Simulation summary

According to HSE06, AlFeO5Sr2 (Cmc21) has a calculated band gap E_g of 3.65 eV.